DFT results

Crystal & System & Functional & Remark & Enthalpy relative to the separated reactants at 298 K [kJ/mol] \\
\hline
the product complex of the gas-phase ligand exchange Hf(N(CH3)2)4 + Al(CH3)2Cl → Hf(N(CH3)2)3Cl + Al(N(CH3)2)(CH3)2 & singlet & PW6B95-D3(BJ)//ωB97X-D3(BJ) & not checked against measurements & -217.3 \\
product complex of the gas-phase ligand exchange Mo((CH3)3CN)2(N(CH3)2)2 + Al(CH3)3 → Mo((CH3)3CN)2(N(CH3)2)(CH3) + Al(N(CH3)2)(CH3)2 & S = 0 & ωB97M-V//ωB97X-D3(BJ) & not checked against measurements & -181.7 \\
complex formed between Ta(CH$_{3}$)$_{3}$Cl$_{2}$ and OH prior to the gas-phase abstraction yielding Ta(CH$_{2}$)(CH$_{3}$)$_{2}$Cl$_{2}$ and H$_{2}$O & spin doublet & PBE0-D3(BJ)//ωB97X-D3(BJ) & not checked against measurements & -192.1 \\
reactant complex of the gas-phase oxidative addition RhCp(CO) + H2S → RhHCp(SH)(CO) & S = 0 & r²SCAN-D4//ωB97X-D3(BJ) & not checked against measurements & -143.3 \\
AlCl₃···CH₃C(O)OH reactant complex on the gas-phase protonolysis pathway to Al(CH₃C(O)O)Cl₂ + HCl & singlet state & r²SCAN-D4//ωB97X-D3(BJ) & not checked against measurements & -155.3 \\
reactant complex of the gas-phase protolysis Ir(acac)(cod) + HN(CH3)2 → Ir(N(CH3)2)(cod) + Hacac & singlet; Hacac: acetylacetone (enol), acac: acetylacetonate, cod: 1,5-cyclooctadiene & ωB97M-V//ωB97X-D3(BJ) & not checked against measurements & -24.5 \\
post-reaction complex of the ligand exchange ReF$_{6}$ + AlH$_{3}$ → ReHF$_{5}$ + AlH$_{2}$F in the gas phase & spin doublet & ωB97M-V//ωB97X-D3(BJ) & not checked against measurements; strong spin-orbit coupling is left out & -222.1 \\
encounter complex of NiCl$_{2}$ and H$_{2}$S en route to the oxidative-addition product NiH(SH)Cl$_{2}$ in the gas phase & total spin 1 & ωB97M-V//ωB97X-D3(BJ) & not checked against measurements & -69.4 \\
an intermediate of the gas-phase reaction RuCp2 + Si(OCH3)(OSiH3)3 → Ru(CH3O)Cp + Si(OSiH3)3(cyclo[CHCHCHCHCH]) & singlet, with both the old and the new bonds; second reactant: a molecular model of a methoxy group; surface modeled: silica & ωB97M-V//ωB97X-D3(BJ) & not checked against measurements & 206.6 \\
pre-reactive complex for the protonolysis reaction BBr$_{3}$ + HN(CH$_{3}$)$_{2}$ → BBr$_{2}$N(CH$_{3}$)$_{2}$ + HBr in the gas phase & S = 0 & PBE0-D3(BJ)//ωB97X-D3(BJ) & not checked against measurements & -145.2 \\
the reactant complex of the gas-phase ligand exchange CoCp2 + Al(CH3)3 → Co(CH3)Cp + Al(CH3)2Cp & doublet & ωB97M-V//ωB97X-D3(BJ) & not checked against measurements & -40.2 \\
reactant complex of the gas-phase ligand exchange Mo((CH3)3CN)2(N(CH3)2)2 + SiH2Cl2 → Mo((CH3)3CN)2(N(CH3)2)Cl + SiH2ClN(CH3)2 & S = 0 & r²SCAN-D4//ωB97X-D3(BJ) & not checked against measurements & -26.5 \\
the product complex of the gas-phase protolysis Rh(CH2CHCH2)(CO)2 + CH3CH2OH → Rh(CH3CH2O)(CO)2 + CH3CHCH2 & singlet & PBE0-D3(BJ)//ωB97X-D3(BJ) & not checked against measurements & 5.7 \\
intermediate in the gas-phase ligand metathesis WBr₅ + AlI₃ → WBr₄I + AlBrI₂ & doublet, with both the old and the new bonds & r²SCAN-D4//ωB97X-D3(BJ) & not checked against measurements; strong spin-orbit coupling is left out & -81.4 \\
reactant complex of the gas-phase abstraction Mo((CH3)3CN)2Cl2 + CH3 → Mo(CH3C(CH2)(CH3)N)((CH3)3CN)Cl2 + CH4 & spin doublet & PBE0-D3(BJ)//ωB97X-D3(BJ) & not checked against measurements & -6.4 \\